{"formula": "monoclinic HfO2", "case": "Na-for-Hf substitution, spin state with total moment 3 μB for defect charge +2 and 2 μB for defect charge +1", "xc": "HISS", "remark": "the spin is unsure; the same atoms are lower as another defect; the host also self-traps holes; such values missed their lab check", "vertical photoionisation energy for hole release from charge state +2 [eV]": 2.37}
{"formula": "gas-phase protolysis Pt(CH3)2(cod) + N2H4 → Pt(NH2NH)(CH3)(cod) + CH4", "case": "cod: 1,5-cyclooctadiene", "xc": "ωB97X-D3(BJ)", "bond length r(Pt–C) (reactant 1, reacting bond) [Å]": 2.06, "MBO(Pt–C) for the reacting bond in the first reactant": 0.93, "Hirshfeld charge q_Pt in reactant 1 [e]": 0.36, "H–N interatomic distance for the bond undergoing reaction in the second reactant [Å]": 1.02, "H–N Mayer bond order in the second reactant (reacting bond)": 0.99}
{"formula": "Cp adsorbed on Si-terminated tetragonal MoSi2(112)", "xc": "optB88-vdW//rev-vdW-DF2", "remark": "the same calculation in rev-vdW-DF2 missed its lab check; the surface itself rearranges", "reaction energy of formation from gaseous CH4 and gaseous H2 [eV]": 4.89}
{"formula": "the aqueous equilibrium [Ba(H2O)9]²⁺ + C2O4²⁻ ⇌ [Ba(C2O4)(H2O)8] + H2O", "case": "ligand, in any protonation state: oxalate", "xc": "ωB97M-V/SMD//B3LYP-D4 with 12 explicit outer waters", "remark": "this method missed its lab check; the method's mean absolute error on like measurements is 1.8 log units", "log K for binding at 25 °C": 1.7, "standard Gibbs free energy of reaction at 25 °C [kJ mol⁻¹]": -9.8}
{"formula": "(Hf, C)-codoped zb-Al0.75Sc0.25N (Hf on 8.33% of cation sites, C on 8.33% of anion sites)", "case": "zero stress, one Al32Sc12Hf4C4N44 special quasirandom structure (SQS)", "xc": "r2SCAN+rVV10", "average QTAIM atomic charge of Al [e]": 2.47, "average QTAIM atomic charge of Sc [e]": 1.86, "average QTAIM atomic charge of Hf [e]": 2.15, "average QTAIM atomic charge of N [e]": -2.27, "average QTAIM atomic charge of C [e]": -2.55}
{"formula": "α-Al2O3", "case": "Sn-for-Al substitution, charge -1, atom: Al with 6 O at 1.90 to 1.93 Å, 3.0 Å from the defect", "xc": "r2SCAN ΔSCF", "remark": "such values missed their lab check, which had only other elements", "Al 2p core-level shift relative to the perfect crystal [eV]": -0.57, "initial-state contribution to the Al 2p core-level shift relative to the perfect crystal [eV]": -0.53, "final-state contribution to the Al 2p core-level shift relative to the perfect crystal [eV]": -0.04}
{"formula": "rhombohedral NiTe", "sg": "R-3m", "xc": "PBEsol + Boltzmann transport with electron-phonon scattering", "remark": "the same calculation in r2SCAN missed its lab check; without dispersion, so weakly bound layers or chains may lie too far apart", "electron-phonon resistivity at 295 K along [100] [μΩ-cm]": 15.1, "ρ_ph along the c axis at 295 K [μΩ-cm]": 28.7, "resistivity due to phonon scattering at T = 295 K (1/σ_avg, with σ averaged over directions) [μΩ-cm]": 17.9, "electron mean free path λ at 295 K, from the ρλ product and the phonon-limited resistivity [nm]": 5.94}
{"formula": "Ge", "case": "substitutional Y impurity, 1E20 defects/cm3 of charge -1, Y relaxes away from the ideal site, phonon scattering by carriers not included", "xc": "PBEsol (partly with r2SCAN force constants) + T-matrix and Boltzmann transport", "remark": "the same calculation in r2SCAN missed its lab check on dopants that give free carriers; from a small supercell, whose images affect the defect strongly; the host's gap nearly or wholly closes in this functional; rough, as an atom is too loosely held to be harmonic; rough, as it relaxed to another structure than r2SCAN's; that move may be an artifact of one k-point; rough, as its distortion may be an artifact of one k-point", "lattice thermal conductivity κ_L at 200 K [W/(m K)]": 20.5, "lattice thermal conductivity κ_L at 400 K [W/(m K)]": 13.3, "lattice thermal conductivity κ_L at 600 K [W/(m K)]": 10.0}
{"formula": "calcium- and silicon-codoped wurtzite AlN, with 16.7% and 16.7% of cation sites occupied, respectively", "case": "(0001)-oriented film at -3% biaxial strain, single Al32Ca8Si8N48 special quasirandom structure", "xc": "r2SCAN", "remark": "not checked against measurements", "√(C_33^D/ρ) [km s⁻¹]": 9.94}
{"formula": "hexagonal La2O3", "sg": "P-3m1", "case": "Mn-for-La substitution, spin state with total moment 2 μB for defect charge +2 and 3 μB for defect charge +1", "xc": "r2SCAN + one-dimensional multiphonon theory with HSE06 coupling", "remark": "one charge is never the lowest (negative U); the host also self-traps holes; such values missed their lab check badly, and real capture can be far faster", "hole-capture cross section of the +1 charge state at room temperature, direct multiphonon process [cm²]": 4.4e-17}
{"formula": "a-Si3N4 surface bearing 4.3 NH2 groups and 4.3 NH groups per nm²", "case": "reaction [C2F3O2]* + HfCp(NMe2)3 → NMe2* + [C2F3O2]Hf(C5H5)(NMe2)2 (HfCp(NMe2)3 = (cyclopentadienyl)tris(dimethylamido)hafnium) at a full inhibitor layer of CF3COOH (bound by CF3COOH + NH2* → C2O2F3* + NH3; 3.4 per nm²), less one molecule per cell,, in-plane cell area 1.16 nm², pressure of the gas 10 Pa", "xc": "transition-state theory on ωB97M-V//r2SCAN+rVV10", "remark": "not checked against measurements; a higher saddle may lie on the way; an unconfirmed saddle; its edge-sharing tetrahedra may be unusually reactive; one patch of a glass that a learned potential made; the slab has a lower form; with estimated vibrations", "log10[k(250 °C)/s⁻¹] for the adsorbed precursor state reacting": -22.8}
{"formula": "cubic Nb", "sg": "Im-3m", "case": "under [100] uniaxial tensile stress", "xc": "r2SCAN", "remark": "past the first instability in r2SCAN", "true tensile stress at 7.5% strain [GPa]": 10.7, "true tensile stress at 10% strain [GPa]": 13.6, "true tensile stress at 12.5% strain [GPa]": 15.6, "true tensile stress at 15% strain [GPa]": 17.0, "true tensile stress at 17.5% strain [GPa]": 17.8, "true tensile stress at 18.8% strain [GPa]": 17.4}
{"formula": "OH-terminated amorphous SiO2 (4.1 OH nm⁻²)", "case": "C atom (in a molecule with no bond to the surface; bonded to 3 H and C; one of 3 alike) of intact adsorbed NEt3, coverage 0.69 × 10¹⁴ cm⁻²", "xc": "r2SCAN ΔSCF on r2SCAN+rVV10 geometries", "remark": "its lab check passed, but had no case like this; one small patch, and a learned potential made the glass; the surface is metastable, as it has a lower form; at best metastable, as a reacted form is lower", "C 1s core-electron binding energy (CEBE) from the adsorbate-free substrate's vacuum level on a scale anchored to one measured line [eV]": 290.36}
{"formula": "vacuum-separated Hf0.5Zr0.5O2 (110) slab containing 8 cation layers and constructed from the monoclinic structure (space group P21/c)", "case": "3 H2O adsorbed on each side of the slab per 38 Å² cell, alternating Hf and Zr cation planes", "xc": "one-shot HSE06 on r2SCAN+rVV10 orbitals and geometries", "remark": "not checked against measurements; sensitive to the arrangement of H; the k-mesh can miss a band edge", "electron affinity from the bulk band edge for the surface with the higher vacuum level [eV]": 1.45, "E_vac − E_CBM(bulk) at the face with the lower vacuum level [eV]": 1.34}
{"formula": "cubic RuSi", "sg": "Pm-3m", "case": "(111) face, outer planes as cut: Si/Ru/Si/Ru at depths of 0.0/0.8/1.7/2.5 Å", "xc": "RPBE//rev-vdW-DF2", "remark": "not checked against measurements", "E_vac − E_F [eV]": 4.86}
{"formula": "PtCd", "sg": "P4/mmm", "xc": "LAK", "remark": "not checked against measurements", "(ρ₀λ)_a, constant mean free path [×10⁻¹⁶ Ω m²]": 12.5, "product of bulk resistivity and electron mean free path for current along c, with constant mean free path [×10⁻¹⁶ Ω m²]": 9.49, "ρλ averaged over directions at constant λ [×10⁻¹⁶ Ω m²]": 11.3}
{"formula": "W-doped stepped Ru(10-15) (one dopant atom on the Ru site 0.8 Å below the surface)", "xc": "RPBE on rescaled rev-vdW-DF2 geometries", "remark": "the same calculation in rev-vdW-DF2 missed its lab check on pure metals", "substitutional energy of W at the Ru site (μ_W and μ_Ru from the pure solids) [eV]": -0.23, "ΔE_seg (this site minus the equivalent site at 3.9 Å depth) [eV]": 0.11}
{"formula": "amorphous multicomponent oxide with In, Ga and Zn cations in a mole ratio of 10:1:1", "case": "O atom (neighbours In at 2.11 Å (which has 5 O), In at 2.12 Å (6 O), In at 2.14 Å (6 O); 2.59 Å from the defect) at interstitial H (charge -1; as H on metal; nearest metals Zn at 1.8 Å, In at 2.0 Å, In at 2.1 Å, Zn at 3.2 Å and In at 3.3 Å)", "xc": "HSE06 ΔSCF on r2SCAN geometries", "remark": "not checked against measurements; a learned potential made the glass; usually not the lowest form at this charge; without the cell's charged background, about 0.2 eV higher per unit of positive charge", "ΔBE(O 1s) relative to the O mean in the defect-free film [eV]": -0.78}
{"formula": "single gas-phase pair of neutral H and S atoms", "case": "lowest-energy electronic solution found, classical scattering integral over the repulsive part of the pair potential, energy as E_CM", "xc": "scalar-relativistic ωB97M-V", "remark": "not checked against measurements", "σ_m at 100 eV [Å²]": 0.736, "σ_m at 300 eV [Å²]": 0.285, "σ_m at 1000 eV [Å²]": 0.0786, "σ_m at 3000 eV [Å²]": 0.0201}
{"formula": "Al(acac) adsorbed on Cu(111)", "case": "acac: acetylacetonate", "xc": "r2SCAN+rVV10//rev-vdW-DF2", "remark": "the same calculation in rev-vdW-DF2 missed its lab check", "formation energy w.r.t. Al(s) + CH4(g) + H2O(g) + H2(g) [eV]": 3.42}
{"formula": "the gas-phase reaction AsH2(NiPr2) → AsH + HNiPr2", "xc": "transition-state theory on PBE0-D3(BJ)", "remark": "not checked against measurements; the products need a change of spin", "log10 of the HPL rate constant k∞ in s⁻¹ at 200 °C": -5.1, "log10 of the HPL rate constant k∞ in s⁻¹ at 300 °C": -1.9, "log10 of the HPL rate constant k∞ in s⁻¹ at 400 °C": 0.4}
{"formula": "amorphous SiC:H dielectric whose H atomic fraction is 42% (represented by Si40C44H60)", "case": "one H2 molecule, site of lowest insertion energy in one supercell, nearest atom of the unperturbed glass 2.74 Å from its center, tightest contact H–H 2.60 Å", "xc": "r2SCAN+rVV10", "remark": "not checked against measurements; the glass is a bond-switching model", "E(host + dissolved gas) − E(host) − E(free gas) [eV]": -0.14, "zero-point energy correction to the solution energy [eV]": 0.04}
{"formula": "4H-CSi", "sg": "P63mc", "case": "Cl-for-C substitution, 4H polytype, charge 0, spin 1/2, on the hexagonal site of C, about Cs symmetry, nucleus: C with 4 Si at 1.88 to 1.89 Å, 4.38 Å from the atom with the most spin, mean of 2 alike", "xc": "HSE06", "¹³C hyperfine tensor eigenvalue with the smallest absolute value [MHz]": 18.8, "¹³C hyperfine principal value A_2 (intermediate in magnitude) [MHz]": 18.8, "principal ¹³C hyperfine coupling constant of largest magnitude [MHz]": 23.5, "core spin-polarisation contribution to the ¹³C Fermi contact term [MHz]": -1.20}
{"formula": "In2O3 (amorphous)", "case": "O atom (of a hydroxyl; neighbours In at 2.20 Å (which has 5 O), In at 2.21 Å (5 O), In at 2.62 Å (6 O); H at 0.995 Å; 1.0 Å from the defect) at interstitial H (charge +1; as a hydroxyl; nearest metals In at 2.6 Å, In at 2.7 Å, In at 2.8 Å, In at 2.9 Å and In at 3.1 Å)", "xc": "r2SCAN with half a core hole", "remark": "such values missed their lab check; a learned potential made the glass", "O K-edge absorption onset shift relative to the same atom without the defect [eV]": 2.28, "shift of the intensity-weighted mean energy of the O K-edge absorption vs. the same atom with the defect absent [eV]": 1.57}
{"formula": "reactant complex of the gas-phase ligand exchange Mo(CH2CHCH2)Cp(CO)2 + AlCl3 → MoCpCl(CO)2 + Al(CH2CHCH2)Cl2", "case": "spin singlet", "xc": "ωB97X-D3(BJ)", "Al–C separation for the bond created by the reaction [Å]": 3.82, "Al–C Mayer BO (bond made in the reaction)": 0.00}
{"formula": "intermediate in the aqueous cleavage of the Si-N bond of Si(NHSiH3)2F-NHSiH3 (a cluster model of silicon nitride) by H2SO4", "case": "3 further explicit waters, etchant at 1 mol/L, its parts already together, associative path; at this point: adduct", "xc": "B3LYP-D4/C-PCM", "internuclear distance of the scissile Si–N bond to the leaving group [Å]": 1.872, "Si–O bond distance (new bond) [Å]": 1.856, "angle θ between the newly formed bond and the bond to the leaving group (LG) [degrees]": 88}
{"formula": "α-Ga2O3", "case": "Au-for-Ga substitution", "xc": "r2SCAN with HSE06 band edges", "zero-phonon transition energy for hole capture by the q = 0 defect [eV]": 2.46, "relaxation energy for hole capture in charge state 0 [eV]": 1.02, "mean phonon energy E_ph for capture of a hole by the 0 charge state [meV]": 52, "Huang–Rhys factor (lower bound) for hole capture in the 0 charge state": 19.7, "crossing-point barrier for nonradiative multiphonon hole capture by the center in charge state 0 [eV]": 0.51, "full width at half maximum of the emission band at room temperature for hole capture at charge 0 [eV]": 0.62}
{"formula": "gas-phase dissociative electron attachment e⁻ + ZrCl2(OMe)2 → ZrCl2(OMe)⁻ + OCH3", "xc": "ωB97M-V//ωB97X-D3(BJ)", "remark": "not checked against measurements", "thermochemical threshold at 0 K [eV]": 3.93}
{"formula": "gas-phase reaction Al(N(CH3)2)(CH3)2 → Al(CH3N)(CH3)2 + CH3", "xc": "a collision-limit estimate on ωB97M(2)//PBE0-D3(BJ) with Lindemann falloff", "remark": "not checked against measurements", "log10 of the upper limit to the rate constant in s⁻¹ at 300 °C in 100 Pa of N2": -14.2}
{"formula": "amorphous In-Zn oxide (In:Zn = 1:5)", "case": "Zn atom (neighbours O at 1.94, 1.94 and 1.95 Å; H at 1.64 Å; nearest metal Zn at 2.97 Å; 1.64 Å from the defect) at interstitial H (charge -1; as H on metal; nearest metals Zn at 1.6 Å, Zn at 1.7 Å, Zn at 2.4 Å, Zn at 2.6 Å and Zn at 3.1 Å)", "xc": "r2SCAN ΔSCF", "remark": "not checked against measurements; a learned potential made the glass; usually not the lowest form at this charge; without the cell's charged background, about 0.2 eV higher per unit of positive charge", "ΔBE(Zn 2p) relative to the Zn mean in the defect-free film [eV]": 0.07}
{"formula": "O/graphene (one O atom, pristine free-standing sheet)", "xc": "rev-vdW-DF2 on r2SCAN+rVV10 geometries", "remark": "r2SCAN+rVV10 missed the one such barrier measured; bonds of the sheet break open; the atom probably desorbs more easily than it passes; partly strain, at r2SCAN+rVV10's lattice constant", "energy barrier for passing through the sheet from the landing site [eV]": 5.11}
{"formula": "reaction Ti(N(CH3)2)(Cp)* → Ti(Cp)* + N(CH3)2* on Al-terminated γ-TiAl(110)", "xc": "harmonic transition-state theory on r2SCAN+rVV10//rev-vdW-DF2", "remark": "the same calculation in rev-vdW-DF2 missed its lab check on barriers; the energy of spin polarization is rev-vdW-DF2's; the slab's lower magnetic state isn't used", "log10 of the forward rate coefficient in s⁻¹ at 200 °C": 2.0, "log10 of the forward rate coefficient in s⁻¹ at 300 °C": 4.0, "log10 of the forward rate coefficient in s⁻¹ at 400 °C": 5.4, "log10 k_b (s⁻¹ per site, unit coverages) at 300 °C": 5.2}